Computed values

formula & space group & case & theory & volume [Å³/atom] \\
\hline
K2Ti4O9 & C2/m & at 12 GPa & r2SCAN+D3(BJ) & 11.6 \\